Simulation summary

At the r2SCAN level, a Ga atom (bonded to 4 O; 3.94 Å from the defect) at an O vacancy holding two H (charge +2; as one H on metal and a hydroxyl; the missing O was bonded to 2 In, 1 Ga and 1 Zn; nearest metals Zn at 2.0 Å, Ga at 2.1 Å, In at 2.6 Å, In at 2.7 Å and Ga at 3.3 Å) in amorphous InGaZnO4 of low density (4.75 g/cm³) (remark: not checked against measurements; a learned potential made the glass; without the cell's charged background, about 0.2 eV higher per unit of positive charge; with the core hole its sign may differ) shows an initial-state contribution to the Ga 1s binding energy shift from the average over Ga atoms in the defect-free film of -0.18 eV and an initial-state Ga 1s core-level shift (CLS) from the same atom's binding energy in the pristine structure of -0.08 eV.